Computed values

Q: What does r2SCAN give for antifluorite magnesium stannide?
A: The pressure derivative of the highest mode frequency is 6.8 cm-1/GPa, the Grüneisen constant of the highest-frequency vibration is 1.40, the minimum mode Grüneisen parameter for frequencies at or above 50 cm-1 is 1.4 and the bulk modulus (K) is 46 GPa.
As measured, it has a bulk modulus of 41.3 GPa (Voigt average from measured stiffnesses).

Q: What does r2SCAN+U+rVV10 and HSE06 give for VF₃·2H₂O in P2₁/c, monoclinic?
A: The strongest IR peak position is 3348 cm⁻¹, the IR intensity of the most intense mode is 1424 km/mol, the total intensity of the IR-active modes is 9092 km/mol and the highest LO frequency of the IR-active modes is 3494 cm⁻¹.

Q: What does HSE06 give for the O 1s core level of La3NbO7 in Cmcm?
A: The VBM-referenced binding energy (BE) is 526.18 eV.

Task: estimate the r2SCAN+rVV10 result for HfAg₂Cs₂S₄ in C222, orthorhombic (for T = 300 K).
Answer: ω at 50% κ_ph accumulation (100 nm grains) 37 cm⁻¹ and ω at 90% κ_ph accumulation (100 nm grains) 94 cm⁻¹

Q: What does r2SCAN+U give for V₂TiO₆ in Cm, monoclinic (for T = 600 K)?
A: The cubic force at classical thermal amplitudes (% of harmonic) is 21, the percentage share of four-phonon interactions in the scattering of heat-conducting phonons is 10 and the percentage of lattice thermal conductivity from wave-like tunnelling is 18.

Task: estimate the r2SCAN+rVV10 result for Al₂EuCl₈ in P2/c, monoclinic.
Answer: 1D u_rms(Eu) at 298 K 0.160 Å, 1D u_rms(Al) at 298 K 0.154 Å and 1D u_rms(Cl) at 298 K 0.180 Å

Task: estimate the r2SCAN result for Li₂NaBP₂O₈ in P1̄, triclinic.
Answer: static k value 6

Q: What does r2SCAN give for TaSrAsO₆ in P312, trigonal (for T = 600 K)?
A: The lattice contribution to the thermal conductivity parallel to a is 3.1 W/mK, the lattice thermal conductivity κ_l in the b direction is 3.1 W/mK and the κ_L along c is 1.7 W/mK.

Q: What does HSE06 with spin–orbit coupling give for indium monoselenide in I4/mmm, tetragonal?
A: The S (undoped, 300 K) is -13 μV K⁻¹, the S (undoped, 600 K) is -32 μV K⁻¹ and the S (undoped, 900 K) is -42 μV K⁻¹.

Q: What does r2SCAN with spin–orbit coupling give for n-type carriers in gallium sesquisulfide in Imm2, orthorhombic?
A: The maximum PF/τ at room temperature is 7.4 ×10¹⁰ W/(m K² s), the maximum PF/τ at 600 K is 24 ×10¹⁰ W/(m K² s) and the maximum PF/τ at 900 K is 46 ×10¹⁰ W/(m K² s).

Task: estimate the HSE06 with spin–orbit coupling result for n-type carriers in TaSr₃LiO₆ in R3̄c, rhombohedral.
Answer: Seebeck coefficient α for a doping density of 1e+18/cm³ at 600 K -713 μV K⁻¹, Seebeck coefficient α for a doping density of 1e+19/cm³ at 600 K -515 μV K⁻¹, Seebeck coefficient α for a doping density of 1e+20/cm³ at 600 K -318 μV K⁻¹ and Seebeck coefficient α for a doping density of 1e+21/cm³ at 600 K -131 μV K⁻¹

Q: What does r2SCAN give for RuB2 in Pmmn (at 300 K)?
A: The phonon frequency below which 50% of the heat is carried is 132 cm⁻¹ and the phonon frequency below which 90% of the heat is carried is 216 cm⁻¹.